DFT results

## cubic CaF₂, interstitial silicon (Siᵢ) diffusion, path: the lowest for long-range travel, charge 0
HSE06 hybrid DFT results
remark: a rival form or path lies close; not checked against measurements
volume of migration, defined as +∂E_m/∂p: 1.7 Å3
strain derivative of the migration barrier for biaxial strain in the (001) plane (tensile positive), minimum over orientations: -87 meV/%
strain derivative of the migration barrier for biaxial strain in the (001) plane (tensile positive), maximum over orientations: 48 meV/%
min. dE_m/dε over orientations (uniaxial stress ∥ [110], tensile ε > 0): -97 meV/%
largest (most positive) strain coefficient of the migration energy among orientations, under uniaxial tension along [110]: 52 meV/%